Calculated properties

amorphous SiO2 surface bearing 4.1 OH groups per nm², reaction O-H* + AlMe2(OiPr) → O-AlMe(OiPr)* + CH4 (AlMe2(OiPr) = isopropoxodimethylaluminium), surface cell area 1.45 nm², p = 10 Pa / transition-state theory on rev-vdW-DF2//r2SCAN+rVV10 (remark: this method missed its lab check on sticking probabilities; one patch of a glass that a learned potential made; the adsorbed and transition states count from slightly different forms of the surface; the slab has a lower form; with estimated vibrations) / log10 of the net rate per site in s⁻¹, ignoring competing reactions (150 °C): 4.3 / log10 of the net rate per site in s⁻¹, ignoring competing reactions (250 °C): 4.3 / log10 of the net rate per site in s⁻¹, ignoring competing reactions (350 °C): 4.0 / log10 of the net rate per site in s⁻¹, ignoring competing reactions (450 °C): 3.2
beta-Ga2O3, H–O complex (H_i–O_i), charge state -1, C1 symmetry, close to Cs / RPBE at r2SCAN's lattice / bond length H-O (at the defect): 0.999 Å / distance H···O (to the nearest acceptor that the defect's H faces): 1.34 Å
gaseous CH2FCHF⁺, singlet, cation of: 1,2-difluoroethyl radical / ωB97X-D3(BJ) / least positive Hirshfeld charge on one F atom: -0.03 e / most positive Hirshfeld charge on one F atom: 0.14 e / Hirshfeld charge on the CH group: 0.52 e / Hirshfeld charge on the CH2 group: 0.37 e
InGaZnO4 (amorphous, quench rate = 3 K/ps), Ga atom (bonded to 5 O; 3.55 Å from the defect) at an O vacancy holding one H (charge -1; as H on metal; the missing O was bonded to 2 In, 1 Ga and 1 Zn; nearest metals Zn at 1.7 Å, Ga at 1.7 Å, In at 2.0 Å, In at 2.3 Å and Zn at 3.2 Å) / r2SCAN (remark: such values missed their lab check; a learned potential made the glass; it may ionize in a larger cell; metals trap two of the electrons, and in HSE06 such forms are almost never as stable as charge +1) / quadrupole coupling C_Q of ⁷¹Ga: 10.0 MHz / field-gradient asymmetry η: 0.78
a free-standing (111) film of 3 cation layers cut from non-polar orthorhombic (Pbcn) HfO2, indexed on a 4.9 × 5.7 × 5.2 Å cell, bare / r2SCAN+rVV10 (remark: not checked against measurements; it may have no barrier to the lower form; only metastable) / surface energy (mean of both faces): 1.7 J/m2 / energy relative to the bulk monoclinic (P21/c) phase: 966.2 meV per cation / energy above the lowest structure found for this film: 79 meV per cation / magnitude of the difference between its faces' vacuum levels: 0.00 eV
Mo adatom at a close-packed step on Mo(110) with Ag at alternate step-edge sites / PBEsol (remark: the same calculation in r2SCAN+rVV10 missed its lab check on barriers; the adatom is metastable, as it's lower once it enters or rearranges the surface; the added element's arrangement is assumed) / hopping barrier on the upper terrace: 0.689 eV / hopping barrier along the step's foot: 0.863 eV / barrier for descending the step by a hop, from its upper edge: 2.290 eV / Ehrlich-Schwoebel barrier by a hop (descent saddle less terrace saddle): 2.092 eV / barrier for descending the step by exchange, from its upper edge: 0.413 eV / Ehrlich-Schwoebel barrier by exchange (descent saddle less terrace saddle): 0.215 eV
Ti(HI)NI2* → TiNI2* + HI* on N/Ti-terminated TiN(100) / harmonic transition-state theory on rev-vdW-DF2 (remark: this method missed its lab check on barriers; a bond is so stretched that an adsorbate may be little more than its pieces) / log10 of the forward rate constant in s⁻¹ (200 °C): 10.1 / log10 of the forward rate constant in s⁻¹ (300 °C): 10.5 / log10 of the forward rate constant in s⁻¹ (400 °C): 10.8
t-BaTiO3(001) (space group P4mm) between TiN(001) electrodes in short circuit, 16 cation planes thick, ending in TiO2 below and BaO above, rock-salt TiN strained to fit the film, abrupt single-domain model, polarized toward the top interface / PBEsol on r2SCAN+rVV10 geometries (remark: not checked against measurements; the electrode is strained by up to 6.1%; carriers spilled into the film in r2SCAN+rVV10, so barriers and fields reflect a pinned band edge, not the interface) / out-of-plane electric field in the film (negative if it opposes the polarization): -0.6 MV/cm